{"compound": "wurtzite AlN", "space_group": "P63mc", "system": "Ca on Al's site next to a vacancy of N, charge -1, spin 1/2, about C1 symmetry, nucleus: Al with 4 N at 1.89 to 1.91 Å, 3.02 Å from the atom with the most spin", "method": "DD-PBE0 on HSE06 geometries", "remark": "the isotropic part lacks core polarization", "²⁷Al isotropic hyperfine coupling constant [MHz]": 13.8, "axial part b of the aluminum-27 hyperfine interaction (A∥ = A_iso + 2b) [MHz]": 1.22}